We ran transition-state theory on optB88-vdW//r2SCAN+rVV10 (no better than guessing on published processes) on the initial uptake of tetrakis(dimethylamido)hafnium after the inhibitor methanesulfonic acid (100 Pa; a full layer wherever it stays) on bare Cu(111) versus amorphous SiO2 with 4.1 OH per nm² (precursor at 10 Pa) (remark: r2SCAN+rVV10 missed its lab check on sticking probabilities; first steps on ideal surfaces, not a film's selectivity; one patch of a glass that a learned potential made; the limits are for a further step that takes 1 s or no time; the slab has a lower form; this approach missed its lab check on selectivity; uptake on Cu(111) is rough; uptake on SiO2 is rough) and found that its lower limit of log_10[R_uptake(Cu(111))/R_uptake(SiO2)] at 150 °C is -2.2, its lower limit of log_10[R_uptake(Cu(111))/R_uptake(SiO2)] at 250 °C is -3.5, its maximum log10 ratio of uptake rates, Cu(111) over SiO2, at 150 °C (upper bound) is 17.4 and its maximum log10 ratio of uptake rates, Cu(111) over SiO2, at 250 °C (upper bound) is 15.8.